DFT results

1. GaCl$_{2}$ (Pnna, no. 52), -1.5% biaxial strain parallel to (001): DFT-PBEsol electron effective mass 0.87 mₑ